We ran WC on CdHgSe2 [Pmn21] and found that its calculated band gap is 0.00 eV.

When orthorhombic AlNbO4 (aluminium niobate) [Cmmm] is calculated with r2SCAN, the calculated band gap is 1.89 eV.

We ran GW (G0W0@r²SCAN) on HfTiSn2C4 [P3m1] (-2% biaxial strain in the (11-20) plane) and found that its calculated band gap is 1.75 eV.

We ran r2SCAN on tetragonal Cd2ZnSeTe2 [I-4m2] (shear strain of +3.6% between the [001] and [100] directions) and found that its calculated band gap is 1.04 eV.